Calculated properties

Within EAM (force field), PtPdNi2 (space group R-3m, #166) is found to have a mean atomic volume of 12.9 Å^3/atom. Within DFT (PBEsol), PbSn5Te6 (space group C2/m) is found to have an E_form of -0.30 eV atom⁻¹. Within DFT (r2SCAN), D024 ZrPd3 is found to have an electronic density of states near the Fermi level (within about 0.4 eV) of 0.185 states/eV per atom. Within r²SCAN+SOC, a neutral Ag self-interstitial in Ca5Ag (space group C2/m, #12) (supercell of 36 atoms, under silver-rich conditions) (remark: doubtful: it includes the strain energy of another functional's geometry) is found to have a formation energy E_f of -0.35 eV. Within hybrid DFT (HSE06), WIr2Al (1 1 0) (space group P4/mmm, #123) (film 10.0 angstroms in thickness) (remark: doubtful: it includes the strain energy of another functional's geometry) is found to have a surface formation energy of 3.26 J/m2. AgCu9 (space group Cmmm, #65) was studied in EAM (force field), where its G_H equals 46.79 GPa, its aggregate Young's modulus Y (VRH) equals 126.5 GPa, its Poisson's ratio (Hill) equals 0.352, its polycrystalline longitudinal sound velocity equals 4.740 km s⁻¹, its polycrystalline transverse sound velocity equals 2.268 km s⁻¹ and its Debye temperature Θ_D from the average sound velocity equals 328.0 K. ScAl3N4 (space group Amm2, #38) was studied in hybrid DFT (HSE06), where its a-axis length equals 3.171 Å, its lattice parameter b equals 6.383 Å and its unit-cell edge length c equals 9.005 Å. Mn2Co4ZnIn (space group P4/mmm) was studied in PBEsol+DMFT, where its largest paramagnetic-state d-shell local moment at long times equals 3.370 μ_B and its max. instantaneous d moment equals 3.560 μ_B. MoPt2 (1 1 0) (space group Immm, #71) (film 13.5 angstroms in thickness) was studied in hybrid DFT (HSE06), where its work function equals 5.28 eV. Within DFT (PBEsol), a neutral Ti-on-Te antisite defect in Ti4BTe2 (space group I4/m, #87) (28-site supercell) is found to have an electronic density of states near the Fermi level (within about 0.4 eV) of 0.904 states/eV per atom. Lu5ScAl2N (space group I4mm) was studied in DFT (r2SCAN), where its calculated VBM–CBM gap equals 0.00 eV. A neutral missing W atom (site 1 of 2) in TaW2CrN4 (space group P1, #1) (relative to the pure elements, supercell of 32 atoms) was studied in DFT (r2SCAN) (remark: doubtful: it includes the strain energy of another functional's geometry), where its formation energy E_f equals 0.27 eV. Within DFT-LDA, a (100) thin film of Y2Ge3N4O3 (thickness ≈ 8 Å, indices referred to the ordered cell) is found to have a calculated minimum vertical band gap of 0.824 eV. RbNaZnS2 (0 0 1) (space group C2/c, #15) (film 10.6 angstroms in thickness) was studied in DFT-LDA (remark: doubtful: it includes the strain energy of another functional's geometry), where its surface formation energy equals 0.42 J/m2. MgRuCoGe (1 1 0) (space group F-43m, #216) (film 18.8 angstroms in thickness) was studied in optB86b-vdW, where its electronic density of states near the Fermi level (within about 0.2 eV) equals 0.783 states/eV per atom. Within BLYP, AgSn4Se5 (space group I4/m, #87) (remark: doubtful: it includes the strain energy of another functional's geometry) is found to have an E_form of -0.29 eV atom⁻¹. Within DFT-LDA, a neutral H interstitial in HfTiBr6 (space group P-31m, #162) (relative to the pure elements, supercell of 24 atoms) (remark: doubtful: it includes the strain energy of another functional's geometry) is found to have a formation energy E_f of 0.29 eV. Within hybrid DFT (HSE06), the (110) surface of Pb3Sn2S3Se2 (space group I4mm) (8.9 Å film) is found to have a calculated minimum vertical band gap of 1.163 eV. A vanadium-on-Ti substitution in Zr2TiGeO8 (space group C222, #21) (site fraction 1/4) was studied in DFT (PBEsol), where its total magnetic moment per cell equals 1 μ_B and its maximum local spin moment equals 0.763 μ_B. Within DFT (r2SCAN), the (001) surface of Pd2In (space group Pnma) (12.4 Å film) is found to have a mean distance to the closest neighbouring atom of 2.712 Å, a z_max − z_min of the slab's atomic positions of 10.93 Å and a min. internuclear distance of 2.601 Å. A (100) thin film of PdCu3 (around 7 Å in thickness) was studied in DFT-LDA, where its electronic density of states near the Fermi level (within about 0.2 eV) equals 0.359 states/eV per atom. ScNi2Zn (1 1 0) (space group P4/mmm, #123) (film 4.4 angstroms in thickness) was studied in DFT (PBEsol), where its work function equals 4.03 eV. Within DFT (r2SCAN), Sn3Pb3O8 (space group Pm, #6) is found to have a mean Pb–neighbor distance (6 nearest neighbors) of 2.376 Å and a mean Sn–neighbor distance (6 nearest neighbors) of 2.648 Å. Pb2ZrSnO6 (space group R3, #146) was studied in DFT (r2SCAN), where its polycrystalline transverse sound velocity equals 2.810 km s⁻¹ and its Debye temperature Θ_D from the average sound velocity equals 385.4 K. Within DFT (PBEsol), Ag2CuSn (space group Pmmn, #59) is found to have an E_form of 0.01 eV atom⁻¹. Within HSE12s, MgMnPd6 (space group I4mm, #107) is found to have an electronic density of states near the Fermi level (within about 0.4 eV) of 0.417 states/eV per atom, a degree of spin polarisation around E_F of -46.13 % and a maximum local spin moment of 4.578 μ_B. Within SevenNet-l3i5 (machine-learned potential), Sc4CoCu3 (space group P4/mmm, #123) (remark: without LO-TO splitting) is found to have a top zone-centre optical mode of 267 cm⁻¹. Within DFT (PBEsol), AuCu3Al2 (0 0 1) (space group I41/amd, #141) (film 23.0 angstroms in thickness) is found to have a work function of 4.64 eV. Within DFT (r2SCAN), a neutral missing Mn atom in CaMn2Bi2 (space group P-3m1, #164) (relative to the pure elements, supercell of 30 atoms) is found to have a formation energy E_f of 1.17 eV. A Sn-on-Sb substitution in In3AlP2Sb2 (space group Cmm2, #35) (site fraction 1/8) was studied in hybrid DFT (HSE06) (remark: doubtful: the cell isn't fully relaxed), where its ΔE_sub equals 1.27 eV. Within MS-B86bl, FeCo2Pt (space group P4/mmm) (remark: doubtful: it includes the strain energy of another functional's geometry) is found to have an E_form of -0.18 eV atom⁻¹. Ca5Pt2 (space group C2/c) was studied in DFT (r2SCAN), where its E_form equals -0.74 eV atom⁻¹.